First-principles data

Calculations on Mg2NF [I41/amd] with vdW-DF-C09 yield a calculated min. direct gap of 2.072 eV.

With HSE06, we obtain for Al$_{3}$GaN$_{3}$P [#38] a calculated min. direct gap of 0.383 eV.